Q: What does DFT-HSE06 give for N on Si's site next to S on Si's site in diamond cubic Si [Fd-3m] (charge 0, spin 1/2, about C3v symmetry, nucleus: Si with 1 S at 2.31 Å and 3 Si at 2.33 to 2.35 Å, with the most spin, mean of 3 alike) (remark: the cell is far too small for this state; sensitive to the k-mesh; the isotropic part lacks core polarization)?
A: The isotropic ²⁹Si hyperfine coupling a is -16.8 MHz and the axial ²⁹Si hyperfine coupling b (A∥ = a + 2b) is -5.89 MHz.